First-principles data

Compound  Case  Functional  Remark  Ē_d,maj − E_V of the lowest W d level in the CB [eV]  Bottom of the lowest majority-spin W d level in the conduction band, above the valence band edge [eV]  top of the lowest spin-majority W d-derived band in the CB, measured from the VBM [eV]  Degree of filling of the lowest majority-spin tungsten d impurity level in the conduction band [%]  Tungsten share of the lowest majority-spin W d band in the conduction band [%]
InGaZnO4 (R3m) with W on 6.25% of the Zn sites (7.7×10²⁰ cm⁻³)  crystal with Ga and Zn in separate layers, periodic array of neutral dopants, at the undoped r2SCAN lattice, site symmetry 3m, no spin-orbit coupling  r2SCAN meta-GGA  not checked against measurements  2.24  2.22  2.24  100  70
W-doped Zn2SnO4 (P4122) with 6.25% of the Sn sites substituted (7.7×10²⁰ cm⁻³)  periodic dopants in the neutral charge state, lattice vectors of the r2SCAN-relaxed undoped host, spin-orbit effects omitted  LAK on r2SCAN geometries  not checked against measurements; dopant states pin the Fermi level, so the carrier count is an estimate  3.15  3.14  3.16  7  73